Computed values

Task: estimate the r²SCAN+D3(BJ)-ATM result for Rb2NaAgTiSe4 (C222) (at 8 GPa).
Answer: minimum optical phonon frequency ω_min at the Γ point (imaginary modes negative) 15.52 cm^-1

Q: What does HSE give for rhombohedral Hf2GaO (R3m, #160)?
A: The minimum optical phonon frequency ω_min at the Γ point (imaginary modes negative) is 90.26 cm^-1.

Q: What does GGA-PBEsol give for LaTiNi2 (Amm2)?
A: The minimum optical phonon frequency ω_min at the Γ point (imaginary modes negative) is 59.94 cm^-1.

Task: estimate the HISS result for NiAs-type PtSn (P63/mmc) (-0.75% biaxial strain in the (0001) plane).
Answer: minimum optical phonon frequency ω_min at the Γ point (imaginary modes negative) 85.47 cm^-1

Q: What does GGA-PBEsol give for Zr4AlGe (I422)?
A: The minimum optical phonon frequency ω_min at the Γ point (imaginary modes negative) is 103.7 cm^-1.

Q: What does GGA-PBEsol give for orthorhombic ordered CaCd0.5Zn0.5TeSe (Pmm2, #25)?
A: The minimum optical phonon frequency ω_min at the Γ point (imaginary modes negative) is 24.18 cm^-1.

Task: estimate the r²SCAN result for rhombohedral CsIrTe2 (R-3m, #166) (ε_[0001] = +0.75%, uniaxial).
Answer: minimum optical phonon frequency ω_min at the Γ point (imaginary modes negative) 48.62 cm^-1, average electronic part of the relative permittivity 10.81 and static refractive index n(0) averaged over directions 3.288

Q: What does GGA-PBEsol give for monoclinic TaMo5 (P2/m, #10) (remark: doubtful: it relaxed to a cell whose proportions differ from the given one's by over 8%)?
A: The minimum optical phonon frequency ω_min at the Γ point (imaginary modes negative) is 162.4 cm^-1.